interstitial C at the metastable form of the coincidence interface of tetragonal MoSi2(110) with O-terminated α-quartz SiO2(0001), most stable interstitial configuration, interfacial area of 1.59 nm² per solute, 9:7 surface-cell matching, rotated 19°, strains of 4.4% and 4% applied to SiO2 by r2SCAN meta-GGA (remark: not checked against measurements; an idealized interface, with no sites tried inside the SiO2; the partner has distorted; the clean interface may be only metastable; may not be fully relaxed; the host has moments that may be an artifact) => segregation energy relative to an interstitial site in bulk MoSi2 (negative = favourable) -4.72 eV
interstitial N at the coincidence interface of tetragonal MoSi2(110) with N-terminated TiN(111), area per solute 0.71 nm², supercell with 4:9 surface cells, rotation angle 0.1°, in-plane strains in TiN of 0.9% and 0.6% by RPBE (remark: not checked against measurements; an idealized interface, with no sites tried inside the TiN) => segregation energy of the most favorable segregation site, with respect to an interstitial site in bulk MoSi2 (negative for binding) -2.94 eV
interstitial H at the coincidence interface of tetragonal MoSi2(110) with Ti(0001), most stable interstitial site, one solute atom per 0.71 nm², matched at 4:9 surface cells, rotated by 0.1°, Ti strained by 2.8% and 2.5% by r2SCAN meta-GGA (remark: not checked against measurements; an idealized interface, with no sites tried inside the Ti) => segregation energy relative to an interstitial site in bulk MoSi2 (negative = favourable) -1.94 eV
B in an interstitial site at the coincidence boundary between MoSi2(110) (tetragonal) and SiC(111) (3C polytype, Si-terminated), area per solute 0.71 nm², supercell with 4:9 surface cells, rotation angle 0.1°, in-plane strains in SiC of -2% and -2.3% by r2SCAN meta-GGA (remark: not checked against measurements; an idealized interface, with no sites tried inside the SiC) => segregation energy of the most favorable segregation site, with respect to an interstitial site in bulk MoSi2 (negative for binding) -1.87 eV